r²SCAN+rVV10 gives an α-In₂Se₃ bilayer whose upper layer (4-fold side down) shifts laterally from BcCaB to CaAbC over an AcBbA lower layer (4-fold side up) (0.5 GPa pressure applied perpendicular to the layers, first letter is the lowest site, anion sites in capitals) (remark: not checked against measurements; a layer's own planes slip at some shifts, so it may keep its form only by symmetry) a lattice constant (fixed at the lone layer's) of 4.028 Å, a change in the electrostatic potential step (vacuum above minus below) of 2.4 mV, a switchable 2D polarization (half the magnitude of the change in the vertical dipole per area) of 0.011 pC/m and a peak interlayer shear stress of 398 MPa.